[PBE] YScTa2O8 (space group P2), N substituting for O (next to 1 Ta), 1 in 16: unit cell dimension a = 4.979 Å, b = 5.818 Å, c lattice constant = 5.254 Å, mean separation between the doped site and its nearest neighbour (NN) = 1.977 Å, per-atom volume change ΔV/V0 = 1.047 %